First-principles data

With r2SCAN+rVV10, we obtain for the reaction AlMe* → Al* + Me* (further dissociation; following AlMe3 → AlMe2* + Me* and then AlMe2* → AlMe* + Me*; the grafted Al is bonded to three Cu of the surface) on clean Cu(111) (0.88 nm² surface cell) a Bader charge of the reacting Cu atom at the transition state of 0.08 e, a Bader charge of the reacting Al atom at the transition state of 0.93 e and a Bader charge of the reacting C atom at the transition state of -0.34 e.